First-principles data

[HSE] Ta2Mo4B3C (Amm2) (remark: doubtful: it includes the strain energy of another functional's geometry): alloy formation enthalpy from the P4/mbm parent compounds TaMo2B2 and TaMo2C2 = 41.15 meV per atom